Calculated properties

r²SCAN gives Y3Rh2IrZn3 (P-62m) a number of electrons in occupied 4d states per Y atom of 2.2, a centroid of the occupied Y 4d PDOS (EF = 0) of -2.59 eV, a number of electrons in occupied 4d states per Rh atom of 8.6, a centroid of the occupied Rh 4d PDOS (EF = 0) of -2.39 eV, a number of electrons in occupied 5d states per Ir atom of 8.5 and a centroid of the occupied Ir 5d PDOS (EF = 0) of -2.46 eV.
r²SCAN predicts that CuInHfS4 (Imma) has a number of electrons in occupied 3p states per S atom of 4.7 and a VBM-referenced center of mass of the occupied S 3p partial DOS of -3.26 eV.
r2SCAN+rVV10 predicts that C6H12N6O10Zn (P-1) has a number of electrons in occupied 2p states per N atom of 2.7, a VBM-referenced center of mass of the occupied N 2p partial DOS of -4.98 eV, a number of electrons in occupied 1s states per H atom of 0.5 and a VBM-referenced center of mass of the occupied H 1s partial DOS of -6.76 eV.
r2SCAN+rVV10 gives RbMg4Sb2As (P4/mmm) a number of electrons in occupied 4p states per Rb atom of 6.0, a VBM-referenced center of mass of the occupied Rb 4p partial DOS of -11.36 eV, a number of electrons in occupied 5s states per Sb atom of 1.8, a VBM-referenced center of mass of the occupied Sb 5s partial DOS of -8.39 eV, a number of electrons in occupied 5p states per Sb atom of 4.8 and a VBM-referenced center of mass of the occupied Sb 5p partial DOS of -1.31 eV.